AuF [P21/m], at 600 K by r2SCAN+rVV10 => median free path (heat carriers) 11 nm, median speed (heat carriers) 2.0 km/s, median lifetime (heat carriers) 4.8 ps
Ba2SrSc2O6 [I4/mmm], at 600 K by r2SCAN meta-GGA => median free path (heat carriers) 4.6 nm, median speed (heat carriers) 2.7 km/s, median lifetime (heat carriers) 2.3 ps
half-Heusler LiAlSi, at 300 K by r2SCAN meta-GGA => median free path (heat carriers) 36 nm, median speed (heat carriers) 4.6 km/s, median lifetime (heat carriers) 6.5 ps
Y3InO6 [R-3], at 300 K by r2SCAN meta-GGA => median free path (heat carriers) 99 nm, median speed (heat carriers) 3.2 km/s, median lifetime (heat carriers) 27 ps
Cs₅Nb₂S₄Cl₉ [Immm], at 300 K by r2SCAN+rVV10 => median free path (heat carriers) 16 nm, median speed (heat carriers) 1.5 km/s, median lifetime (heat carriers) 10 ps
1T-titanium(IV) telluride [P-3m1], at 600 K by r2SCAN+rVV10 => median free path (heat carriers) 20 nm, median speed (heat carriers) 1.9 km/s, median lifetime (heat carriers) 8.6 ps
MgRu₂O₆ [P-31m], at 600 K by r2SCAN meta-GGA => median free path (heat carriers) 7.1 nm, median speed (heat carriers) 2.9 km/s, median lifetime (heat carriers) 2.3 ps
BaSi2P2 [P42mc], at 300 K by r2SCAN meta-GGA => median free path (heat carriers) 99 nm, median speed (heat carriers) 3.0 km/s, median lifetime (heat carriers) 33 ps